compound  space group  method  formation energy from the elements [eV/atom]
YPt5Al  P4/mmm  r2SCAN  -0.9